DFT results

## TaFeSe4 (space group P-6m2, #187), FM spin arrangement
rVV10 results
density of states within about 0.4 eV of the Fermi level: 0.646 states/eV per atom
spin polarisation near the Fermi level: -11.13 %
largest spin moment on one atom: 1.753 μB

## AlMn2ScC (space group P4/mmm, #123), (110)-layered antiferromagnetic order
LDA results
density of states within about 0.4 eV of the Fermi level: 0.826 states/eV per atom
largest spin moment on one atom: 1.325 μB

## ReMo2WS8 (space group Cm, #8), -4.5% uniaxial deformation along [010], cell otherwise fixed
GFN1-xTB (tight binding) results
remark: doubtful: it relaxed to a cell whose proportions differ from the given one's by over 8%
density of states within about 0.4 eV of the Fermi level: 0.237 states/eV per atom
energy relative to the unstrained cell: 16.50 meV/atom
uniaxial stress, positive in tension: -6.551 GPa

## Ti2NbVS8 (space group Pmmm)
PBE results
density of states within about 0.4 eV of the Fermi level: 0.480 states/eV per atom
spin polarisation near the Fermi level: 23.22 %
largest spin moment on one atom: 0.653 μB

## WSnS3Se (space group Pm)
LDA results
density of states within about 0.4 eV of the Fermi level: 0.352 states/eV per atom

## Sn6CuTi10 (space group P-31m, #162)
LDA results
density of states within about 0.4 eV of the Fermi level: 0.979 states/eV per atom

## Cd5Pt5Sr2 (space group Amm2, #38)
r²SCAN+D3(BJ)+SOC results
density of states within about 0.4 eV of the Fermi level: 0.399 states/eV per atom

## ordered LaRu3Si0.5Ge1.5 (space group P-6m2, #187), -2.4% biaxial strain parallel to (0001)
PBEsol results
density of states within about 0.4 eV of the Fermi level: 0.901 states/eV per atom
mean in-plane stress, positive in tension: -7.233 GPa

## BiPtLu (space group P42/mmc, #131)
PBEsol results
density of states within about 0.4 eV of the Fermi level: 0.471 states/eV per atom
energy relative to the F-43m order: 301.7 meV/atom

## Ti2TaBa3O9 (space group P4/mmm, #123), +2% uniaxial deformation along [110], cell otherwise fixed
PBE results
density of states within about 0.4 eV of the Fermi level: 0.190 states/eV per atom
spin polarisation near the Fermi level: 22.12 %
energy relative to the unstrained cell: 4.587 meV/atom
uniaxial stress, positive in tension: 5.714 GPa

## ordered In0.5Al0.5Sb2N3 (space group P3m1, #156)
PBE results
density of states within about 0.4 eV of the Fermi level: 0.335 states/eV per atom

## CoNiSi4 (space group C2/m), -1.5% uniaxial strain along [001]
PBE results
density of states within about 0.4 eV of the Fermi level: 0.198 states/eV per atom
energy relative to the unstrained cell: 1.704 meV/atom
uniaxial stress, positive in tension: -2.882 GPa

## Ni5Co4Fe3 (space group Pmmm, #47)
r2SCAN results
density of states within about 0.4 eV of the Fermi level: 0.662 states/eV per atom
spin polarisation near the Fermi level: -58.94 %
largest spin moment on one atom: 3.025 μB

## TaZr2TiSe8 (space group C2/m, #12), +0.75% biaxial strain parallel to (100)
PBE+D3(BJ) results
remark: doubtful: the average over energy may be far from the value at the Fermi level itself, and can even change the other way
density of states within about 0.4 eV of the Fermi level: 0.356 states/eV per atom

## ordered Mg0.5Zn0.5 (space group P63/mmc, #194)
r2SCAN results
density of states within about 0.4 eV of the Fermi level: 0.303 states/eV per atom

## Ge-II
PBE results
density of states within about 0.4 eV of the Fermi level: 0.388 states/eV per atom

## Bi2Se (space group P-3m1, #164), +2.4% uniaxial strain parallel to [11-20]
PBE+D3(BJ) results
remark: doubtful
density of states within about 0.4 eV of the Fermi level: 0.456 states/eV per atom
energy relative to the unstrained cell: 2.385 meV/atom

## Ru2CuP2I2 (space group F-43m, #216), -0.5% uniaxial strain parallel to [111]
RPBE results
density of states within about 0.4 eV of the Fermi level: 0.434 states/eV per atom

## Al8Cu3Ir (space group C222, #21), +1.5% biaxial strain parallel to (010)
PBE results
density of states within about 0.4 eV of the Fermi level: 0.390 states/eV per atom
mean in-plane stress, positive in tension: 2.906 GPa

## TaTiO4 (space group Pmn21, #31)
PBE results
density of states within about 0.4 eV of the Fermi level: 0.469 states/eV per atom
spin polarisation near the Fermi level: 37.44 %
largest spin moment on one atom: 0.419 μB

## CoReP (space group Pnma, #62)
LDA results
density of states within about 0.4 eV of the Fermi level: 0.818 states/eV per atom

## AlB2As3 (space group Cmc21), at 16 GPa
RPBE results
density of states within about 0.4 eV of the Fermi level: 0.051 states/eV per atom

## TiNbCo4 (space group Pmma), +2.4% biaxial strain in the (010) plane
PBE results
density of states within about 0.4 eV of the Fermi level: 1.501 states/eV per atom
spin polarisation near the Fermi level: -13.23 %
largest spin moment on one atom: 0.570 μB

## VSn3S7Se (space group P3m1)
PBE+D3(BJ) results
density of states within about 0.4 eV of the Fermi level: 0.224 states/eV per atom
spin polarisation near the Fermi level: 78.06 %
largest spin moment on one atom: 1.208 μB

## W2GeSiO8 (space group I-4)
r2SCAN results
density of states within about 0.4 eV of the Fermi level: 0.396 states/eV per atom

## Ti2Zr3HfN6 (space group Amm2, #38), +3% biaxial strain parallel to (001)
PBE results
density of states within about 0.4 eV of the Fermi level: 0.408 states/eV per atom
energy relative to the unstrained cell: 33.75 meV/atom
mean in-plane stress, positive in tension: 15.02 GPa

## Be3VO4 (space group Pm-3m)
revPBE results
density of states within about 0.4 eV of the Fermi level: 0.055 states/eV per atom
largest spin moment on one atom: 2.380 μB

## BaSrHf2Ag4Bi4 (space group R3m)
PBE results
remark: doubtful
density of states within about 0.4 eV of the Fermi level: 0.546 states/eV per atom

## Mo2W2NbSi10 (space group Fmmm, #69), -0.8% biaxial strain parallel to (100)
PBE results
density of states within about 0.4 eV of the Fermi level: 0.204 states/eV per atom

## GeZr2NbO8 (space group P-4m2, #115), fixed HfZr2NbO8 cell
PBEsol results
remark: doubtful
density of states within about 0.4 eV of the Fermi level: 0.208 states/eV per atom

## TaW2Mo2C5 (space group P3m1), P3m1 order with 7% unlike pairs
revPBE results
density of states within about 0.4 eV of the Fermi level: 0.297 states/eV per atom

## ordered Ta0.5Nb0.5WSe4 (space group Pmm2, #25)
rev-vdW-DF2 results
density of states within about 0.4 eV of the Fermi level: 0.383 states/eV per atom